Computed values

- Bi3Zr5As (P6_3/mcm), neutral Zr-site vacancy (V(Zr)) (8-fold site), supercell of 36 atoms: PBE electronic density of states near the Fermi level (within about 0.4 eV) 0.597 states/eV per atom
- bcc In: PBE (remark: doubtful) electronic density of states near the Fermi level (within about 0.4 eV) 0.521 states/eV per atom
- TiMo2HfO8 (Pmmm): AM05+U electronic density of states near the Fermi level (within about 0.4 eV) 0.073 states/eV per atom, spin polarisation of the electronic states near the Fermi level 97.59 %, maximum site-projected spin moment 1.825 μB
- LiFeP (P4/nmm): vdW-DF electronic density of states near the Fermi level (within about 0.4 eV) 0.558 states/eV per atom